First-principles data

r2SCAN+D4, with independent particles run on 1T-RhTe2 [P-3m1], gap: HSE06, wavelength: 276, period: 111, width: 33, height: 167 finished: film RI at 276 nm = 1.87, Im(ñ) of the film at 276 nm = 2.16